Within PBEsol, cubic hafnium(IV) oxide in Fm-3m is found to have a mass per unit volume of 11.05 g/cc, a mean distance to the closest neighbouring atom of 2.174 Å, a lattice constant a of 5.020 Å and a mean distance d_avg of the 8 nearest atoms from the Hf site of 2.174 Å. Experiment gives it a density of 10.3 g/cm³ (fluorite, high-temperature phase) and a = 5.12 Å (fluorite).
Within PBEsol, La2OsCuSi4 in Amm2 is found to have a mass per unit volume of 7.241 g/cc, a mean distance to the closest neighbouring atom of 2.576 Å, a lattice constant a of 4.099 Å, a unit cell dimension b of 4.181 Å, a unit-cell parameter c of 17.23 Å and a mean distance d_avg of the 4 nearest atoms from the Cu site of 2.394 Å.
Within r2SCAN, RuPtAl2 in Cmcm is found to have a mass per unit volume of 10.70 g/cc and a mean distance to the closest neighbouring atom of 2.576 Å.
Within r2SCAN, Ni4AgCu in Amm2 is found to have a mass per unit volume of 9.485 g/cc, a mean distance to the closest neighbouring atom of 2.463 Å, a lattice constant a of 4.123 Å, a unit cell dimension b of 7.893 Å, a unit-cell parameter c of 4.370 Å and a mean distance d_avg of the 12 nearest atoms from the Ni site of 2.552 Å.
NaUN4 in R-3m was studied in PBEsol, where its mass per unit volume equals 6.788 g/cc, its mean distance to the closest neighbouring atom equals 2.093 Å, its lattice constant a equals 3.863 Å and its mean first-shell distance ⟨R⟩ for the N site equals 2.178 Å.
TiCrNi6 in Pmm2 was studied in PBEsol, where its mass per unit volume equals 8.609 g/cc, its mean distance to the closest neighbouring atom equals 2.427 Å, its lattice constant a equals 4.048 Å, its unit cell dimension b equals 4.950 Å, its unit-cell parameter c equals 4.351 Å and its mean distance d_avg of the 12 nearest atoms from the Ti site equals 2.510 Å.
Within r2SCAN, Y2Ni2Si in Immm is found to have a mass per unit volume of 6.042 g/cc, a mean distance to the closest neighbouring atom of 2.596 Å, a lattice constant a of 4.014 Å, a unit cell dimension b of 5.208 Å, a unit-cell parameter c of 8.501 Å and a mean distance d_avg of the 4 nearest atoms from the Si site of 2.389 Å.
Sr3Hg2Sn2 in Immm was studied in PBEsol, where its mass per unit volume equals 6.814 g/cc, its mean distance to the closest neighbouring atom equals 3.076 Å, its lattice constant a equals 4.362 Å, its unit cell dimension b equals 4.833 Å, its unit-cell parameter c equals 20.84 Å and its mean distance d_avg of the 3 nearest atoms from the Hg site equals 2.856 Å.